Simulation summary

* GaHSiSr [P3m1], -2% biaxial strain in the (0001) plane: PBE direction-averaged hole mass m_h (harmonic mean) 0.186 mₑ, energy difference ΔE with respect to the unstrained lattice 8.674 meV atom⁻¹, average in-plane stress (σ_xx + σ_yy)/2 (tensile > 0) -3.507 GPa